With PET-OMat-S (machine-learned potential), we obtain for BaCoO8S2 in C2/m (remark: doubtful: the cell is unstable against strain in DFT) a B0 of 52 GPa.

With DFT-PBEsol, we obtain for Be2S2Te3Zn3 in R3m a B0 of 62 GPa.